- dimerized Si(100) (2×1) with a monolayer of H, one on each dimer atom, surface Si atom (bonded to H and 2 Si, and to Cl of the adsorbate; 0.1 Å above the adsorbate-free surface's top heavy atom) beside reacted PCl3 (split into Cl2P (on Si) and Cl (on Si)), at a coverage of 0.85/nm²: r²SCAN+rVV10 (remark: other products may be lower) silicon–hydrogen bond length 1.49 angstrom, bond length d(Si-Si) 2.34 angstrom, Si–Cl(ads) bond length 2.07 angstrom